Simulation summary

Compound & Theory & Remark & Adsorption Gibbs free energy ΔG_ads(T, p) at T = 200 °C and p = 10 Pa, harmonic approximation [eV] & Adsorption Gibbs free energy ΔG_ads(T, p) at T = 300 °C and p = 10 Pa, harmonic approximation [eV] & Adsorption Gibbs free energy ΔG_ads(T, p) at T = 400 °C and p = 10 Pa, harmonic approximation [eV] \\
\hline
SiH3N(CH3)2 on Si-terminated MnP-type RhSi(011), axes b < a < c & rev-vdW-DF2 & this method missed its lab check on binding energies; some starts fell apart, so it may be short-lived & -0.33 & -0.04 & 0.25 \\
SiF3CH3(ads) on W(110) & r2SCAN+rVV10//rev-vdW-DF2 & the same calculation in rev-vdW-DF2 missed its lab check on binding energies & 0.69 & 0.91 & 1.13 \\
SiI3CH3 adspecies on the Si termination of Mo3Si(110) & rev-vdW-DF2 & this method missed its lab check on binding energies & -0.80 & -0.53 & -0.26 \\
MoF6 adsorbed on the Si-terminated (10-11) surface of hexagonal MoSi2 & rev-vdW-DF2 & this method missed its lab check on binding energies; the surface itself rearranges & -0.70 & -0.47 & -0.25 \\
BH2Br adsorbed on Mo(110) & r2SCAN+rVV10//rev-vdW-DF2 & the same calculation in rev-vdW-DF2 missed its lab check on binding energies; some starts fell apart, so it may be short-lived & -1.91 & -1.65 & -1.39 \\
SiH2F2 adspecies on the Si termination of NiSi2(111) & optB88-vdW//rev-vdW-DF2 & the same calculation in rev-vdW-DF2 missed its lab check on binding energies & 0.81 & 1.02 & 1.23 \\
HI adsorbed on Al-terminated Al3Ta(110) & r2SCAN+rVV10//rev-vdW-DF2 & the same calculation in rev-vdW-DF2 missed its lab check on binding energies; some starts fell apart, so it may be short-lived & 0.74 & 0.95 & 1.15 \\
C2H6 adsorbed on Si-terminated C49-TiSi2(021) (axes a < c < b) & optB88-vdW//rev-vdW-DF2 & the same calculation in rev-vdW-DF2 missed its lab check on binding energies & 0.67 & 0.85 & 1.03 \\
SiO(ads) on Ru(10-11) & RPBE//rev-vdW-DF2 & the same calculation in rev-vdW-DF2 missed its lab check on binding energies & -1.52 & -1.27 & -1.02 \\
NiI2 adsorbed on the Ni/Si-terminated NiSi(111) surface & rev-vdW-DF2 & this method missed its lab check on binding energies; some starts fell apart, so it may be short-lived & -2.91 & -2.64 & -2.37 \\
SiCl2I2 adsorbed on Ni-terminated δ-Ni2Si(100) (axes b < a < c) & RPBE//rev-vdW-DF2 & the same calculation in rev-vdW-DF2 missed its lab check on binding energies; some starts fell apart, so it may be short-lived & 0.85 & 1.12 & 1.39 \\
CH2CHCHCCCH2 adsorbed on the Al/Ir-terminated IrAl(110) surface & RPBE//rev-vdW-DF2 & the same calculation in rev-vdW-DF2 missed its lab check on binding energies & -0.21 & 0.12 & 0.45 \\
AlCpI2 adsorbed on Al/Sc-terminated Al3Sc(111) & optB88-vdW//rev-vdW-DF2 & the same calculation in rev-vdW-DF2 missed its lab check on binding energies & -1.19 & -0.92 & -0.65 \\
SiH3F adsorbed on the Co/Si-terminated CoSi(100) surface & r2SCAN+rVV10//rev-vdW-DF2 & the same calculation in rev-vdW-DF2 missed its lab check on binding energies; some starts fell apart, so it may be short-lived; the slab's lower magnetic state isn't used & -0.21 & 0.02 & 0.25 \\
NHNH on N-terminated ε-TaN(10-11) & rev-vdW-DF2 & this method missed its lab check on binding energies & -3.20 & -2.93 & -2.67 \\
Al(C2H5)Cl2 adsorbed on Al-terminated Al3Ti(110) & RPBE//rev-vdW-DF2 & the same calculation in rev-vdW-DF2 missed its lab check on binding energies & 0.49 & 0.76 & 1.03 \\
adsorbed SiH3OC(CH3)(CHC(CH3)(O)) on Cu(111) & rev-vdW-DF2 & this method missed its lab check on binding energies; a lower, chelated state may have been missed; some starts fell apart, so it may be short-lived & 0.56 & 0.83 & 1.10 \\
C2H6(ads) on Rh(211) & r2SCAN+rVV10//rev-vdW-DF2 & the same calculation in rev-vdW-DF2 missed its lab check on binding energies; the slab's lower magnetic state isn't used & 0.44 & 0.64 & 0.84 \\
Al(N(CH3)2)3(ads) on CoAl(110) terminated by a mixed Al/Co layer & r2SCAN+rVV10//rev-vdW-DF2 & the same calculation in rev-vdW-DF2 missed its lab check on binding energies; the slab's lower magnetic state isn't used & -1.18 & -0.87 & -0.57 \\
AlF3(ads) on Ir(111) & r2SCAN+rVV10//rev-vdW-DF2 & the same calculation in rev-vdW-DF2 missed its lab check on binding energies & -0.46 & -0.21 & 0.03 \\
SiH2I2/TiSi(210) (Si termination, lattice parameters b < c < a) & rev-vdW-DF2 & this method missed its lab check on binding energies; some starts fell apart, so it may be short-lived & -0.78 & -0.51 & -0.25 \\
NbF4 adspecies on the Si termination of NbSi2(10-12) & r2SCAN+rVV10//rev-vdW-DF2 & the same calculation in rev-vdW-DF2 missed its lab check on binding energies; some starts fell apart, so it may be short-lived & -0.91 & -0.64 & -0.37 \\
Al(N(CH3)2)F2 on the Al-terminated γ-TiAl(110) surface & rev-vdW-DF2 & this method missed its lab check on binding energies & -1.10 & -0.82 & -0.53 \\
cyclo[CH(SiH3)CHCHCHCH] adsorbed on Si-terminated CoSi2(111) & optB88-vdW//rev-vdW-DF2 & the same calculation in rev-vdW-DF2 missed its lab check on binding energies & 0.59 & 0.87 & 1.15 \\